Simulation summary

r2SCAN+rVV10 predicts that CH4 on Ir(111) precovered with 0.25 ML O in fcc sites, (2×2) cell (coverage 0.98 × 10¹⁴ cm⁻², molecular state) has a surface distortion energy of 0.01 eV, an adsorbate distortion energy of 0.02 eV, an interaction energy (E_int) of the distorted fragments, adsorbate and surface of -0.31 eV, a nonlocal dispersion contribution to the adsorption energy of -0.18 eV, a ΔZPE_ads of 0.01 eV and a maximum adsorbate vibrational wavenumber (harmonic approximation) of 3170 1/cm.
r2SCAN+rVV10 predicts that SiMe(NMe2)3 adsorbed on hydroxylated α-Al2O3(0001), with 15.3 bridging OH per nm² (coverage 0.73 × 10¹⁴ cm⁻², molecular state) has a surface distortion energy of 0.03 eV, an adsorbate distortion energy of 0.27 eV, an interaction energy (E_int) of the distorted fragments, adsorbate and surface of -1.12 eV and a nonlocal dispersion contribution to the adsorption energy of -0.61 eV.
r2SCAN+rVV10 gives SiMe3Cl adsorbed on hydroxylated bixbyite Y2O3(111), with 3.1 bridging OH per nm² (coverage 0.52 × 10¹⁴ cm⁻², molecular state) (remark: at best metastable, as a reacted form is lower in r2SCAN+rVV10) a surface distortion energy of 0.04 eV, an adsorbate distortion energy of 0.05 eV, an interaction energy (E_int) of the distorted fragments, adsorbate and surface of -0.84 eV and a nonlocal dispersion contribution to the adsorption energy of -0.35 eV.
r2SCAN+rVV10 predicts that pyrrole adsorbed on Mo(110), with half a layer of O in threefold hollows (2×1) (coverage 0.89 × 10¹⁴ cm⁻², molecular state) has a surface distortion energy of 0.13 eV, an adsorbate distortion energy of 0.12 eV, an interaction energy (E_int) of the distorted fragments, adsorbate and surface of -1.30 eV and a nonlocal dispersion contribution to the adsorption energy of -0.47 eV.
r2SCAN+rVV10 gives bis(1-dimethylamino-2-methyl-2-propoxo)tin adsorbed on bare Cu(111) (coverage 0.67 × 10¹⁴ cm⁻², molecular state) (remark: partly dissociated, with a bond stretched by over 18%) a surface distortion energy of 0.18 eV, an adsorbate distortion energy of 0.67 eV, an interaction energy (E_int) of the distorted fragments, adsorbate and surface of -3.08 eV and a nonlocal dispersion contribution to the adsorption energy of -1.22 eV.
r2SCAN+rVV10 gives SiMe3F adsorbed on bare RuAl(110) (coverage 1.00 per nm², intact) (remark: at best metastable, as a reacted form is lower in r2SCAN+rVV10) a surface distortion energy of 0.02 eV, an adsorbate distortion energy of 0.03 eV, an interaction energy (E_int) of the distorted fragments, adsorbate and surface of -0.69 eV and a nonlocal dispersion contribution to the adsorption energy of -0.36 eV.
r2SCAN+rVV10 predicts that atomic N adsorbed on hydroxylated monoclinic HfO2(-111), with 2.3 terminal OH, 2.3 bridging OH and 2.3 H2O per nm² (coverage 0.76 per nm²) (remark: at best metastable, as a reacted form is lower in r2SCAN+rVV10; a bond of the surface opens) has a surface distortion energy of 3.49 eV, an interaction energy (E_int) of the distorted fragments, adsorbate and surface of -5.01 eV, a nonlocal dispersion contribution to the adsorption energy of -0.11 eV, a ΔZPE_ads of 0.11 eV and a maximum adsorbate vibrational wavenumber (harmonic approximation) of 1179 1/cm.
r2SCAN+rVV10 gives SiF2 on bare NiSi(010), Miller indices referred to the Pnma cell with b as the short axis (coverage 0.89 × 10¹⁴ cm⁻², molecular state) (remark: the thin slab distorts; the surface is metastable, as it has a lower form; at best metastable, as a reacted form is lower in r2SCAN+rVV10) a surface distortion energy of 0.17 eV, an adsorbate distortion energy of 0.02 eV, an interaction energy (E_int) of the distorted fragments, adsorbate and surface of -2.97 eV, a nonlocal dispersion contribution to the adsorption energy of -0.22 eV, a ΔZPE_ads of 0.06 eV and a maximum adsorbate vibrational wavenumber (harmonic approximation) of 893 1/cm.
r2SCAN+rVV10 predicts that β-phase Si3N4(0001) with 6.0 NH2 and 6.0 NH per square nanometre and OH adsorbed on it (coverage 0.67 × 10¹⁴ cm⁻², molecular state) (remark: a self-trapped state could be lower; the gap nearly closes, so it's sensitive to the cell and method) has a surface distortion energy of 0.94 eV, an adsorbate distortion energy of 0.01 eV, an interaction energy (E_int) of the distorted fragments, adsorbate and surface of -1.80 eV, a nonlocal dispersion contribution to the adsorption energy of -0.11 eV, a ΔZPE_ads of 0.11 eV and a maximum adsorbate vibrational wavenumber (harmonic approximation) of 3791 1/cm.
r2SCAN+rVV10 gives BMe3 adsorbed on Ru(0001), with a quarter layer of O in hcp hollows (2×2) (coverage 0.99 × 10¹⁴ cm⁻², molecular state) a surface distortion energy of 0.10 eV, an adsorbate distortion energy of 0.75 eV, an interaction energy (E_int) of the distorted fragments, adsorbate and surface of -1.66 eV and a nonlocal dispersion contribution to the adsorption energy of -0.48 eV.
r2SCAN+rVV10 predicts that SiMe3(OMe) adsorbed on bare cubic TaN(100), distorted (coverage 0.65 × 10¹⁴ cm⁻², molecular state) (remark: the thin slab distorts; the surface is metastable, as it has a lower form; at best metastable, as a reacted form is lower in r2SCAN+rVV10) has a surface distortion energy of 0.13 eV, an adsorbate distortion energy of 0.21 eV, an interaction energy (E_int) of the distorted fragments, adsorbate and surface of -1.59 eV and a nonlocal dispersion contribution to the adsorption energy of -0.60 eV.
r2SCAN+rVV10 predicts that ZrCp(NMe2)3 adsorbed on hydroxylated wurtzite ZnO(10-10), with 3.0 terminal OH, 3.0 bridging OH and 3.0 H2O per nm² (coverage 0.75 × 10¹⁴ cm⁻², molecular state) (remark: at best metastable, as a reacted form is lower in r2SCAN+rVV10) has a surface distortion energy of 1.16 eV, an adsorbate distortion energy of 1.29 eV, an interaction energy (E_int) of the distorted fragments, adsorbate and surface of -3.55 eV and a nonlocal dispersion contribution to the adsorption energy of -0.87 eV.
r2SCAN+rVV10 gives SiH3 on hydroxylated monoclinic ZrO2(-111) with 4.5 bridging OH per nm² (coverage 0.75 × 10¹⁴ cm⁻², molecular state) (remark: a bond of the surface opens) a surface distortion energy of 1.85 eV, an adsorbate distortion energy of 0.52 eV, an interaction energy (E_int) of the distorted fragments, adsorbate and surface of -3.90 eV, a nonlocal dispersion contribution to the adsorption energy of -0.19 eV, a ΔZPE_ads of 0.16 eV and a maximum adsorbate vibrational wavenumber (harmonic approximation) of 2107 1/cm.
r2SCAN+rVV10 gives NH3 adsorbed on Si(100)-(2×1), with one NH2 and one H on each dimer, and every NH2 on the same side of the row (coverage 0.85 per nm², intact) a surface distortion energy of 0.04 eV, an adsorbate distortion energy of 0.00 eV, an interaction energy (E_int) of the distorted fragments, adsorbate and surface of -0.45 eV, a nonlocal dispersion contribution to the adsorption energy of -0.09 eV, a ΔZPE_ads of 0.07 eV and a maximum adsorbate vibrational wavenumber (harmonic approximation) of 3587 1/cm.
r2SCAN+rVV10 predicts that HNMe2 adsorbed on bare Cu2O(111) (coverage 0.81 × 10¹⁴ cm⁻², molecular state) has a surface distortion energy of 0.44 eV, an adsorbate distortion energy of 0.04 eV, an interaction energy (E_int) of the distorted fragments, adsorbate and surface of -2.36 eV and a nonlocal dispersion contribution to the adsorption energy of -0.30 eV.
r2SCAN+rVV10 predicts that AlMe2Cl adsorbed on Si0.5Ge0.5(100), with OH on each dimer's Si and H on its Ge, on alternate sides of the row (coverage 0.82 × 10¹⁴ cm⁻², molecular state) (remark: one random arrangement of the alloy) has a surface distortion energy of 0.19 eV, an adsorbate distortion energy of 0.32 eV, an interaction energy (E_int) of the distorted fragments, adsorbate and surface of -2.11 eV and a nonlocal dispersion contribution to the adsorption energy of -0.32 eV.
r2SCAN+rVV10 gives adsorbed H2O on CH3-terminated amorphous SiO2, with 4.1 CH3 per nm² bonded to surface Si (coverage 0.69 × 10¹⁴ cm⁻², molecular state) (remark: one small patch, and a learned potential made the glass) a surface distortion energy of 0.02 eV, an adsorbate distortion energy of 0.01 eV, an interaction energy (E_int) of the distorted fragments, adsorbate and surface of -0.46 eV, a nonlocal dispersion contribution to the adsorption energy of -0.14 eV, a ΔZPE_ads of 0.07 eV and a maximum adsorbate vibrational wavenumber (harmonic approximation) of 3825 1/cm.
r2SCAN+rVV10 gives H2S on hydroxylated SrO-terminated tetragonal SrTiO3(001) with 3.3 μ2-OH (Sr–OH–Sr) and 3.3 lattice OH per nm² (coverage 0.83 × 10¹⁴ cm⁻², molecular state) (remark: the real surface's reconstruction is left out; the surface is metastable, as it has a lower form; at best metastable, as a reacted form is lower in r2SCAN+rVV10) a surface distortion energy of 0.16 eV, an adsorbate distortion energy of 0.10 eV, an interaction energy (E_int) of the distorted fragments, adsorbate and surface of -0.95 eV, a nonlocal dispersion contribution to the adsorption energy of -0.16 eV, a ΔZPE_ads of 0.06 eV and a maximum adsorbate vibrational wavenumber (harmonic approximation) of 2640 1/cm.
r2SCAN+rVV10 gives O2 on NH-terminated TiN(111), with 1 ML NH in the next-layer N sites (coverage 1.08 × 10¹⁴ cm⁻², molecular state) (remark: an idealized termination; a bond of the surface opens) a surface distortion energy of 3.26 eV, an adsorbate distortion energy of 1.54 eV, an interaction energy (E_int) of the distorted fragments, adsorbate and surface of -6.65 eV, a nonlocal dispersion contribution to the adsorption energy of 0.00 eV, a ΔZPE_ads of 0.04 eV and a maximum adsorbate vibrational wavenumber (harmonic approximation) of 933 1/cm.
r2SCAN+rVV10 predicts that hexafluoroacetylacetone (enol) adsorbed on bare α-MoO3(010) (coverage 0.77 per nm², intact) has a surface distortion energy of 0.02 eV, an adsorbate distortion energy of 0.01 eV, an interaction energy (E_int) of the distorted fragments, adsorbate and surface of -0.49 eV and a nonlocal dispersion contribution to the adsorption energy of -0.37 eV.
r2SCAN+rVV10 predicts that bis(cyclopentadienyl)ruthenium adsorbed on a bare Co(0001) slab (coverage 1.19 × 10¹⁴ cm⁻², molecular state) (remark: at best metastable, as a reacted form is lower in r2SCAN+rVV10) has a surface distortion energy of 0.02 eV, an adsorbate distortion energy of 0.01 eV, an interaction energy (E_int) of the distorted fragments, adsorbate and surface of -0.87 eV and a nonlocal dispersion contribution to the adsorption energy of -0.59 eV.
r2SCAN+rVV10 predicts that AlMe2(OiPr) adsorbed on hydroxylated anatase TiO2(001), with 4.7 terminal OH per nm² (coverage 0.78 × 10¹⁴ cm⁻², molecular state) (remark: the real surface's reconstruction is left out) has a surface distortion energy of 1.12 eV, an adsorbate distortion energy of 0.81 eV, an interaction energy (E_int) of the distorted fragments, adsorbate and surface of -4.28 eV and a nonlocal dispersion contribution to the adsorption energy of -0.56 eV.
r2SCAN+rVV10 gives HCl adsorbed on GaAs(100)-(2×2), ending in As-S pairs (coverage 0.78 × 10¹⁴ cm⁻², molecular state) a surface distortion energy of 0.02 eV, an adsorbate distortion energy of 0.02 eV, an interaction energy (E_int) of the distorted fragments, adsorbate and surface of -0.41 eV, a nonlocal dispersion contribution to the adsorption energy of -0.13 eV, a ΔZPE_ads of 0.03 eV and a maximum adsorbate vibrational wavenumber (harmonic approximation) of 2461 1/cm.
r2SCAN+rVV10 gives Si(nPr)(OMe)3 adsorbed on W(110), with half a layer of O in threefold hollows (2×1) (coverage 0.59 × 10¹⁴ cm⁻², molecular state) a surface distortion energy of 0.20 eV, an adsorbate distortion energy of 0.30 eV, an interaction energy (E_int) of the distorted fragments, adsorbate and surface of -2.14 eV and a nonlocal dispersion contribution to the adsorption energy of -0.91 eV.